We ran DFT-r2SCAN on YCuAg2 (space group Cmcm) and found that its EFG tensor eigenvalue Vzz for Ag is -5.45 ×10²¹ V/m² and its EFG asymmetry parameter η at the Ag site is 0.63.

When hexagonal Hf4AuInN2 (space group P-6m2) is calculated with DFT-r2SCAN, the EFG tensor eigenvalue Vzz for In is -24.0 ×10²¹ V/m², the EFG asymmetry parameter η at the In site is 0.00, the absolute value of the nuclear quadrupole coupling constant of indium is 449 MHz, the highest-frequency In NQR line is 74.8 MHz, the EFG tensor eigenvalue Vzz for N is -0.55 ×10²¹ V/m² and the EFG asymmetry parameter η at the N site is 0.00.

When monoclinic CuAs7PS7Cl (space group P21/c) is calculated with r²SCAN+rVV10, the EFG tensor eigenvalue Vzz for Cl is 5.92 ×10²¹ V/m², the EFG asymmetry parameter η at the Cl site is 0.21, the absolute value of the nuclear quadrupole coupling constant of chlorine is 11.7 MHz and the highest-frequency Cl NQR line is 5.90 MHz.

We ran r²SCAN+rVV10 on orthorhombic Tl5PSe4Cl2 (space group Amm2) and found that its EFG tensor eigenvalue Vzz for P is -0.21 ×10²¹ V/m², its EFG asymmetry parameter η at the P site is 0.30, its EFG tensor eigenvalue Vzz for Cl is -2.58 ×10²¹ V/m², its EFG asymmetry parameter η at the Cl site is 0.20, its absolute value of the nuclear quadrupole coupling constant of chlorine is 5.10 MHz and its highest-frequency Cl NQR line is 2.57 MHz.

When ScPt2Al2 (space group P21/m) is calculated with DFT-r2SCAN, the EFG tensor eigenvalue Vzz for Sc is 7.04 ×10²¹ V/m², the EFG asymmetry parameter η at the Sc site is 0.04, the absolute value of the nuclear quadrupole coupling constant of scandium is 37.4 MHz and the highest-frequency Sc NQR line is 8.02 MHz.

We ran r²SCAN+rVV10 on triclinic C16H18OS (space group P-1) and found that its EFG tensor eigenvalue Vzz for O is 16.2 ×10²¹ V/m², its EFG asymmetry parameter η at the O site is 0.29, its absolute value of the nuclear quadrupole coupling constant of oxygen is 10.0 MHz, its highest-frequency O NQR line is 2.96 MHz, its EFG tensor eigenvalue Vzz for S is -18.7 ×10²¹ V/m² and its EFG asymmetry parameter η at the S site is 0.34.

When rhombohedral V2PdC (space group R-3m) is calculated with DFT-r2SCAN, the EFG tensor eigenvalue Vzz for V is 1.49 ×10²¹ V/m², the EFG asymmetry parameter η at the V site is 0.00, the absolute value of the nuclear quadrupole coupling constant of vanadium is 1.87 MHz, the highest-frequency V NQR line is 0.401 MHz, the EFG tensor eigenvalue Vzz for Pd is 4.34 ×10²¹ V/m² and the EFG asymmetry parameter η at the Pd site is 0.00.

When tetragonal Ni15Al4Si (space group P4/mmm) is calculated with DFT-r2SCAN, the EFG tensor eigenvalue Vzz for Si is -0.02 ×10²¹ V/m².

We ran DFT-r2SCAN on tetragonal CoRh4CuGa2 (space group P4/mmm) and found that its EFG tensor eigenvalue Vzz for Cu is 0.41 ×10²¹ V/m², its EFG asymmetry parameter η at the Cu site is 0.00, its absolute value of the nuclear quadrupole coupling constant of copper is 2.16 MHz and its highest-frequency Cu NQR line is 1.08 MHz.

We ran DFT-r2SCAN on tetragonal Pd6InSb (space group P4/mmm) and found that its EFG tensor eigenvalue Vzz for In is 1.05 ×10²¹ V/m², its EFG asymmetry parameter η at the In site is 0.00, its absolute value of the nuclear quadrupole coupling constant of indium is 19.7 MHz, its highest-frequency In NQR line is 3.28 MHz, its EFG tensor eigenvalue Vzz for Sb is -0.20 ×10²¹ V/m² and its EFG asymmetry parameter η at the Sb site is 0.00.

We ran DFT-r2SCAN on orthorhombic AgCrGeSe3 (space group Cmcm) and found that its EFG tensor eigenvalue Vzz for Ag is -14.7 ×10²¹ V/m², its EFG asymmetry parameter η at the Ag site is 0.04, its EFG tensor eigenvalue Vzz for Cr is 5.81 ×10²¹ V/m², its EFG asymmetry parameter η at the Cr site is 0.19, its absolute value of the nuclear quadrupole coupling constant of chromium is 21.1 MHz and its highest-frequency Cr NQR line is 10.6 MHz.

When LaAgSn (space group P63/mmc) is calculated with DFT-r2SCAN, the EFG tensor eigenvalue Vzz for La is -0.48 ×10²¹ V/m², the EFG asymmetry parameter η at the La site is 0.00, the absolute value of the nuclear quadrupole coupling constant of lanthanum is 2.39 MHz, the highest-frequency La NQR line is 0.512 MHz, the EFG tensor eigenvalue Vzz for Ag is 13.8 ×10²¹ V/m² and the EFG asymmetry parameter η at the Ag site is 0.00.